According to HSE06 + SOC, holes in C6H6CdINO3 (P-1) (remark: The holes are so heavy that they may hop rather than move in bands, which the calculation assumes) has a Seebeck coefficient at 600 K (doping 1e+18 per cm³) of 738 μV/K, a Seebeck coefficient at 600 K (doping 1e+19 per cm³) of 539 μV/K, a Seebeck coefficient at 600 K (doping 1e+20 per cm³) of 340 μV/K and a Seebeck coefficient at 600 K (doping 1e+21 per cm³) of 130 μV/K.